DFT-HSE06 run on O vacancy near the interface of a Hf₀.₅Zr₀.₅O₂ and SiO₂ bilayer on Si(001), Hf₀.₅Zr₀.₅O₂ outermost, 0.1 Å into the amorphous SiO2 from interface 3, the second interface of SiO2 with Hf0.5Zr0.5O2, at a site bonded to 2 Hf + 1 Zr (remark: one site in one model; shallow levels aren't counted) finished: thermodynamically stable charge state with the Fermi level at the Si valence band maximum = 1 e, q(EF = EC), Si = 0.00 e
HISS run on SiO2 on Si(110), Si dangling bond (backed by three Si, a centre of the Pb family) near the interface, 1.0 Å into the Si from interface 1 (remark: one site in one model; shallow levels aren't counted) finished: thermodynamically stable charge state with the Fermi level at the Si valence band maximum = 1 e, q(EF = EC), Si = -1 e
DFT-HSE06 run on a Si dangling bond (backed by two Si and one O) near the interface of Al-doped HfO2/SiO2 on Si(001), 0.6 Å into the Si from interface 1, the upper (001) face of Si against SiO2 (remark: one site in one model; shallow levels aren't counted) finished: thermodynamically stable charge state with the Fermi level at the Si valence band maximum = 1 e, q(EF = EC), Si = 0.00 e
DFT-HSE06 run on an N vacancy near the interface of Si3N4 on Si(001), 3.7 Å into the amorphous Si3N4 from interface 1, at a site bonded to 3 Si (remark: one site in one model; shallow levels aren't counted) finished: thermodynamically stable charge state with the Fermi level at the Si valence band maximum = 1 e, q(EF = EC), Si = -1 e
DFT-HSE06 run on interstitial O near the Si₄O₅N₂/Si(001) interface, 5.0 Å into the amorphous Si4O5N2 from interface 2, bonded to 1 N + 1 Si at charge 0, bonded to 2 Si at charge -2 (remark: one site in one model; shallow levels aren't counted; its depth differs with its charge) finished: thermodynamically stable charge state with the Fermi level at the Si valence band maximum = 0.00 e, q(EF = EC), Si = -2 e
DFT-r2SCAN run on Si vacancy defect near the (001) Si/HfO₂ interface, in Si, 8.5 Å from interface 1 (upper Si(001) face in contact with HfO₂), site coordinated by 4 Si (remark: one site in one model; shallow levels aren't counted; the defect moves or rebonds away from this site) finished: thermodynamically stable charge state with the Fermi level at the Si valence band maximum = 1 e, q(EF = EC), Si = -1 e